DFT results

Task: estimate the DFT (r2SCAN) result for a Zn atom (bonded to 4 O; 3.86 Å from the defect) at an O vacancy (charge +2; the missing O was bonded to 4 Zn; nearest metals Zn at 2.3 Å, Zn at 2.4 Å, Zn at 2.6 Å, Zn at 3.3 Å and Zn at 3.4 Å) in amorphous ternary oxide containing gallium and zinc in a mole ratio of 1 to 5 (remark: such values missed their lab check; a learned potential made the glass).
Answer: QCC C_Q for Zn-67 19.4 MHz and electric-field-gradient (EFG) asymmetry η 0.58

Task: estimate the HSE06 on r2SCAN geometries result for a Zn atom (bonded to 4 O; 2.71 Å from the defect) at interstitial H (charge -1; as H on metal; nearest metals Zn at 1.7 Å, Zn at 1.8 Å, Zn at 2.2 Å, Zn at 2.7 Å and Zn at 2.7 Å) in amorphous In-Zn oxide (In:Zn = 1:5) (remark: such values missed their lab check; a learned potential made the glass; usually not the lowest form at this charge).
Answer: QCC C_Q for Zn-67 21.7 MHz

Task: estimate the LAK on r2SCAN geometries result for a Zn atom (bonded to 4 O; 3.84 Å from the defect) at an O vacancy holding two H (charge +2; as one H on metal and a hydroxyl; the missing O was bonded to 3 In and 1 Zn; nearest metals In at 2.2 Å, In at 2.4 Å, Zn at 2.5 Å, In at 3.1 Å and In at 3.2 Å) in amorphous multicomponent oxide with In, Ga and Zn cations in a mole ratio of 1:3:6 (remark: such values missed their lab check; a learned potential made the glass).
Answer: QCC C_Q for Zn-67 20.8 MHz